Computed values

Task: estimate the optB86b-vdW on r²SCAN geometries result for iridium diffusion by exchange with a vacancy in Nb4N3 [I4/mmm, No. 139] (on the Nb sublattice, in a pair with one Nb vacancy) (remark: not checked against measurements; activation energies built on it missed their lab check).
Answer: migration energy in the (001) plane 3.65 eV, upper limit on the migration energy for diffusion in all three dimensions 4.11 eV and highest transition-state energy among the impurity hops, referenced to the ground-state impurity–vacancy complex 2.14 eV

Q: What does RPBE give for diffusion of the Si self-interstitial along the Σ5 (310)[001] symmetric tilt grain boundary in fluorite CoSi2 (remark: not checked against measurements; the defect's lowest form includes an antisite, and might come apart; may depend on the cell's width)?
A: The energy barrier to migration along [1-30] is 2.07 eV.

Q: What does hybrid DFT (HSE06) give for diffusion of interstitial gold in rutile SnO2 (path: the lowest for long-range travel along one line, charge +3) (remark: not checked against measurements)?
A: The Em is 0.86 eV, the migration volume (positive if pressure raises the barrier) is 0.3 Å3, the rate of change of the diffusion barrier with equibiaxial tensile strain in the (001) plane is -43 meV/% and the slope of the hopping barrier versus tensile strain for uniaxial loading along [100] is -9 meV/%.

Task: estimate the DFT (r2SCAN) result for diffusion of the pair of substitutional Al and a vacancy on Ni sites along the (110) twin boundary in MnP-type NiSi (remark: not checked against measurements; a path might leave an antisite behind).
Answer: energy barrier to migration along [001] 2.18 eV, energy barrier to migration along [1-10] 2.18 eV, lowest activation energy for migration along the boundary minus that in the bulk -0.05 eV and migration barrier in the easiest direction minus the bulk's, plus the segregation energy -1.09 eV

Task: estimate the DFT-PBEsol result for diffusion of the pair of substitutional Mg and a vacancy on Si sites in bulk C11b WSi2 (remark: not checked against measurements).
Answer: migration energy barrier 0.82 eV

Task: estimate the PBEsol on r²SCAN geometries result for germanium diffusion by exchange with a vacancy in ScAl [Pm-3m, No. 221] (on the Al sublattice, in a pair with one Al vacancy) (remark: not checked against measurements; the whole cell distorts, so it may depend on the cell's size; an upper bound; activation energies built on it missed their lab check).
Answer: migration energy for three-dimensional diffusion 2.65 eV and highest transition-state energy among the impurity hops, referenced to the ground-state impurity–vacancy complex 2.14 eV

Task: estimate the DFT (r2SCAN) result for diffusion of the pair of substitutional S and a vacancy on Ir sites along the Σ5 (310)[001] symmetric tilt grain boundary in CsCl-type IrAl (remark: not checked against measurements; a path might leave an antisite behind; a lower path may exist).
Answer: energy barrier to migration along [1-30] 5.25 eV, lowest activation energy for migration along the boundary minus that in the bulk -2.08 eV and migration barrier in the easiest direction minus the bulk's, plus the segregation energy -3.47 eV

Task: estimate the RPBE result for diffusion of the interstitial F in bulk RuAl (remark: the same calculation in r2SCAN missed its lab check).
Answer: migration energy barrier 0.10 eV

Q: What does optB86b-vdW on r²SCAN geometries give for bismuth diffusion by exchange with a vacancy in Ta2AlC [P63/mmc, No. 194] (on the Al sublattice, in a pair with one Al vacancy) (remark: not checked against measurements; activation energies built on it missed their lab check)?
A: The migration energy in the (001) plane is 0.68 eV and the highest transition-state energy among the impurity hops, referenced to the ground-state impurity–vacancy complex is 0.47 eV.

Task: estimate the RPBE on r²SCAN geometries result for Pd migration by the vacancy mechanism in TiAlN2 [I41/amd] (an ordered alloy, on N's site, paired with a vacancy of N) (remark: not checked against measurements; activation energies built on it missed their lab check).
Answer: migration energy in the (001) plane 3.30 eV, upper limit on the migration energy for diffusion in all three dimensions 3.53 eV and highest transition-state energy among the impurity hops, referenced to the ground-state impurity–vacancy complex 1.30 eV

Q: What does DFT (r2SCAN) give for magnesium diffusion by exchange with a vacancy in Nb2N [P-31m, No. 162] (on the Nb sublattice, in a pair with one Nb vacancy) (remark: not checked against measurements; activation energies built on it missed their lab check)?
A: The migration energy in the (001) plane is 3.26 eV, the upper limit on the migration energy for diffusion in all three dimensions is 3.74 eV and the highest transition-state energy among the impurity hops, referenced to the ground-state impurity–vacancy complex is 1.54 eV.

Task: estimate the PBEsol on r²SCAN geometries result for diffusion of interstitial niobium in TaSi2 [P6222, No. 180] (remark: not checked against measurements).
Answer: activation energy for migration in the [001] direction 0.96 eV, migration energy for three-dimensional diffusion 1.12 eV and solution energy at the highest saddle point, relative to bulk Nb 6.35 eV

Q: What does optB86b-vdW on r²SCAN geometries give for tin diffusion by exchange with a vacancy in TiC [Fm-3m, No. 225] (on the C sublattice, in a pair with one C vacancy) (remark: not checked against measurements; activation energies built on it missed their lab check)?
A: The migration energy for three-dimensional diffusion is 2.88 eV and the highest transition-state energy among the impurity hops, referenced to the ground-state impurity–vacancy complex is 1.58 eV.

Task: estimate the RPBE on r²SCAN geometries result for Ca migration by the vacancy mechanism in NiAl [Pm-3m] (starting from Ca on Ni's site and a vacancy of Ni, whose lowest pair has Ca moved to Al's site) (remark: not checked against measurements; an upper bound; activation energies built on it missed their lab check).
Answer: migration energy for three-dimensional diffusion 2.46 eV and highest transition-state energy among the impurity hops, referenced to the ground-state impurity–vacancy complex 0.60 eV

Q: What does DFT (r2SCAN) give for Au migration by the interstitial mechanism in MoC [P-6m2] (remark: not checked against measurements)?
A: The migration energy in the (001) plane is 2.48 eV, the upper limit on the migration energy for diffusion in all three dimensions is 3.51 eV, the solution energy at the highest saddle point, relative to bulk Au is 13.93 eV, the E_int − E_min, with E_int for the true interstitial and E_min for the lowest-energy form, on a host site is 1.86 eV and the migration barrier for purely interstitial diffusion, without occupying a host lattice site is 4.06 eV.

Q: What does RPBE on r²SCAN geometries give for tin diffusion by exchange with a vacancy in Zr [P63/mmc, No. 194] (on the Zr sublattice, in a pair with one Zr vacancy) (remark: not checked against measurements)?
A: The migration energy in the (001) plane is 0.83 eV, the upper limit on the migration energy for diffusion in all three dimensions is 1.00 eV, the highest transition-state energy among the impurity hops, referenced to the ground-state impurity–vacancy complex is 0.83 eV and the binding energy of the solute–vacancy pair (positive values mean binding) is 0.10 eV.

Task: estimate the PBEsol on r²SCAN geometries result for silver diffusion by exchange with a vacancy in HfB2 [P6/mmm, No. 191] (on the Hf sublattice, in a pair with one Hf vacancy) (remark: not checked against measurements; activation energies built on it missed their lab check).
Answer: migration energy in the (001) plane 5.19 eV, upper limit on the migration energy for diffusion in all three dimensions 9.19 eV and highest transition-state energy among the impurity hops, referenced to the ground-state impurity–vacancy complex 0.70 eV

Task: estimate the PBEsol on r²SCAN geometries result for palladium diffusion by exchange with a vacancy in ZrB2 [P6/mmm, No. 191] (on the Zr sublattice, in a pair with one Zr vacancy) (remark: not checked against measurements; activation energies built on it missed their lab check).
Answer: migration energy in the (001) plane 4.59 eV, upper limit on the migration energy for diffusion in all three dimensions 8.06 eV and highest transition-state energy among the impurity hops, referenced to the ground-state impurity–vacancy complex 1.30 eV

Q: What does hybrid DFT (HSE06) give for diffusion of interstitial hafnium in theta-Al2O3 [C2/m, No. 12] (path: the lowest for long-range travel along one line, charge +2) (remark: depends on the cell's size; not checked against measurements)?
A: The Em is 2.78 eV.

Q: What does RPBE give for diffusion of the pair of substitutional Mg and a vacancy on Al sites along the Σ5 (310)[001] symmetric tilt grain boundary in θ-CuAl2 (remark: not checked against measurements)?
A: The energy barrier to migration along [001] is 1.21 eV, the energy barrier to migration along [1-30] is 1.80 eV, the lowest activation energy for migration along the boundary minus that in the bulk is 0.26 eV and the migration barrier in the easiest direction minus the bulk's, plus the segregation energy is -0.42 eV.

Task: estimate the optB86b-vdW on r²SCAN geometries result for aluminum vacancy migration in Ru2Al3 [I4/mmm, No. 139] (diffusion of the material's own atoms) (remark: not checked against measurements; an upper bound; activation energies built on it missed their lab check).
Answer: migration energy in the (001) plane 0.77 eV and upper limit on the migration energy for diffusion in all three dimensions 3.24 eV

Q: What does RPBE on r²SCAN geometries give for tungsten diffusion by exchange with a vacancy in Ni3Si [Pm-3m, No. 221] (on the Ni sublattice, in a pair with one Ni vacancy) (remark: not checked against measurements; an upper bound; activation energies built on it missed their lab check)?
A: The migration energy for three-dimensional diffusion is 0.82 eV and the highest transition-state energy among the impurity hops, referenced to the ground-state impurity–vacancy complex is 0.73 eV.

Q: What does DFT (r2SCAN) give for W migration by the interstitial mechanism in NbSi2 [P6222] (remark: not checked against measurements)?
A: The migration energy for three-dimensional diffusion is 0.85 eV and the solution energy at the highest saddle point, relative to bulk W is 6.04 eV.

Task: estimate the DFT (r2SCAN) result for iridium diffusion by exchange with a vacancy in TiSi2 [Cmcm, No. 63] (on the Si site, paired with a V_Si, axes a < c < b) (remark: not checked against measurements; activation energies built on it missed their lab check).
Answer: migration energy in the (010) plane 1.29 eV, upper limit on the migration energy for diffusion in all three dimensions 2.61 eV and highest transition-state energy among the impurity hops, referenced to the ground-state impurity–vacancy complex 1.29 eV

Task: estimate the optB86b-vdW on r²SCAN geometries result for diffusion of interstitial nickel in ZrC [Fm-3m, No. 225] (remark: not checked against measurements).
Answer: migration energy for three-dimensional diffusion 0.99 eV and solution energy at the highest saddle point, relative to bulk Ni 5.37 eV

Task: estimate the PBEsol on r²SCAN geometries result for tin diffusion by exchange with a vacancy in NbC [Fm-3m, No. 225] (on the C sublattice, in a pair with one C vacancy) (remark: not checked against measurements; the ideal crystal is unstable in this method; activation energies built on it missed their lab check).
Answer: migration energy for three-dimensional diffusion 2.79 eV and highest transition-state energy among the impurity hops, referenced to the ground-state impurity–vacancy complex 2.56 eV

Task: estimate the DFT (r2SCAN) result for diffusion of interstitial zinc in GaP (path: the lowest for long-range travel, charge 0) (remark: not checked against measurements).
Answer: Em 1.09 eV

Task: estimate the RPBE on r²SCAN geometries result for Sn migration by the vacancy mechanism in TiN [Fm-3m] (on N's site, paired with a vacancy of N) (remark: not checked against measurements; activation energies built on it missed their lab check).
Answer: migration energy for three-dimensional diffusion 2.75 eV and highest transition-state energy among the impurity hops, referenced to the ground-state impurity–vacancy complex 1.60 eV

Q: What does DFT (r2SCAN) give for diffusion of interstitial titanium in fluorite CaF2 (path: the lowest for long-range travel, charge +2) (remark: not checked against measurements)?
A: The Em is 3.44 eV and the migration volume (positive if pressure raises the barrier) is 11.5 Å3.

Q: What does DFT-PBEsol give for diffusion of the Sc self-interstitial along the coincidence interface of Al3Sc(111) with N-terminated wurtzite AlN(000-1) (commensurate 4:13 interface supercell, rotated 13.9°, AlN strained 3.2%/3.2%) (remark: the same calculation in r2SCAN missed its lab check; an idealized interface; the defect's lowest form includes an antisite, and might come apart; a path might leave an antisite behind; may depend on the cell's width)?
A: The energy barrier to migration along [10-1] is 2.72 eV, the energy barrier to migration along [-12-1] is 2.72 eV, the lowest activation energy for migration along the boundary minus that in the bulk is 1.90 eV and the migration barrier in the easiest direction minus the bulk's, plus the segregation energy is -2.32 eV.

Task: estimate the DFT (r2SCAN) result for titanium diffusion by exchange with a vacancy in RuSi [Pm-3m, No. 221] (on the Si sublattice, in a pair with one Si vacancy) (remark: not checked against measurements; activation energies built on it missed their lab check).
Answer: migration energy for three-dimensional diffusion 4.09 eV and highest transition-state energy among the impurity hops, referenced to the ground-state impurity–vacancy complex 4.09 eV

Q: What does DFT-PBEsol give for the Si adatom on Si-terminated C11b MoSi2(112) (top atoms shifted to the lowest form found in the cut's own cell) (remark: the same calculation in r2SCAN missed its lab check on pure metals' adatoms; may depend on the cell's size; this form of the face wouldn't be stable in equilibrium)?
A: The activation energy for migration across [11-1] is 0.72 eV.